First-principles data

Ca6SeTe2S3 (C2) was studied in DFT (PBEsol), where its hole mass (harmonic mean over directions) equals 0.382 m_e, its shear modulus (Hill average) equals 33.13 GPa, its Young's modulus (Hill average) equals 81.60 GPa, its highest zone-centre vibration of the computed cell equals 260.5 cm⁻¹, its energy of mixing from Ca6SeTe5 and Ca6SeS5 in the C2/m structure equals 44.95 meV/atom and its Poisson's ratio (Hill average) equals 0.231.
TiAs2O6F2 (P-3) was studied in MS1 (remark: doubtful), where its hole mass (harmonic mean over directions) equals 4.075 m_e.
Within DFT (PBEsol), AgCsI2 (P4/nmm) is found to have a hole mass (harmonic mean over directions) of 0.590 m_e, an elastic constant C11 of 20.41 GPa, an elastic constant C12 of 20.92 GPa, an elastic constant C13 of 6.75 GPa and an elastic constant C33 of 27.39 GPa.
Within r2SCAN meta-GGA, LiC2S2 (C2/m) is found to have a hole mass (harmonic mean over directions) of 0.820 m_e.
Al6PAs2Sb3 (P3m1) was studied in v2-sregTM, where its hole mass (harmonic mean over directions) equals 0.289 m_e.
Within r2SCAN meta-GGA, SnGe3Se2Te2 (R3m) is found to have a hole mass (harmonic mean over directions) of 0.180 m_e.
Within DFT (PBEsol), Rb2K2Na4SeS3 (I4mm) (remark: doubtful) is found to have a hole mass (harmonic mean over directions) of 1.343 m_e.
Within WC, AlGa2ScN4 (Amm2) is found to have a hole mass (harmonic mean over directions) of 1.722 m_e.
HgZn2SeTe2 (Cm) was studied in r²SCAN+rVV10, where its hole mass (harmonic mean over directions) equals 0.159 m_e.
Within BLYP, Ta2LiKO6 (Fm-3m) (remark: doubtful) is found to have a hole mass (harmonic mean over directions) of 1.663 m_e.
AgCsSi2 (P42/mmc) was studied in r²SCAN+D3(BJ), where its hole mass (harmonic mean over directions) equals 0.599 m_e and its highest zone-centre vibration of the computed cell equals 712.3 cm⁻¹.
Within r²SCAN+D3(BJ), sodium metaborate (NaBO2) (C2/c) (remark: doubtful) is found to have a hole mass (harmonic mean over directions) of 3.964 m_e.
Within r2SCAN meta-GGA, MgZnCs2I2Br4 (I4/mmm) (remark: doubtful) is found to have a hole mass (harmonic mean over directions) of 0.939 m_e.
ScAuO2 (R-3m) was studied in r2SCAN meta-GGA (remark: doubtful), where its hole mass (harmonic mean over directions) equals 0.405 m_e.
In3YSb2Te6 (Cm) was studied in DFT (PBEsol), where its hole mass (harmonic mean over directions) equals 0.426 m_e, its shear modulus (Hill average) equals 15.73 GPa, its Young's modulus (Hill average) equals 40.66 GPa, its highest zone-centre vibration of the computed cell equals 160.0 cm⁻¹, its energy of mixing from InYTe2 and InSbTe2 in the R3m structure equals 10.52 meV/atom and its Poisson's ratio (Hill average) equals 0.292.
Within r²SCAN+rVV10, AuAs3O8 (C2/m) (remark: doubtful) is found to have a hole mass (harmonic mean over directions) of 3.467 m_e.
HgLi2SiSe3Te (Cm) was studied in r2SCAN meta-GGA, where its hole mass (harmonic mean over directions) equals 0.974 m_e and its highest zone-centre vibration of the computed cell equals 426.7 cm⁻¹.
GaAlIn3BAs6 (Cm) was studied in r²SCAN+D3(BJ) (remark: doubtful: the gap is so narrow that the bands may be inverted), where its hole mass (harmonic mean over directions) equals 0.106 m_e.
K5H4I (Immm) was studied in r2SCAN meta-GGA (remark: doubtful), where its hole mass (harmonic mean over directions) equals 4.624 m_e.
Sc2MgSiO6 (I4/m) was studied in r2SCAN meta-GGA (remark: doubtful), where its hole mass (harmonic mean over directions) equals 3.270 m_e.
Within r²SCAN+D4, BaCsCO3F (P-6m2) (remark: doubtful) is found to have a hole mass (harmonic mean over directions) of 4.977 m_e.
AlInO3 (R3m) was studied in WC (remark: doubtful), where its hole mass (harmonic mean over directions) equals 1.485 m_e.
VLi2KO4 (I-42m) was studied in r²SCAN+rVV10 (remark: doubtful), where its hole mass (harmonic mean over directions) equals 2.824 m_e.
Mg3ZnSe3Te (Cm) was studied in r2SCAN meta-GGA (remark: doubtful), where its hole mass (harmonic mean over directions) equals 0.507 m_e.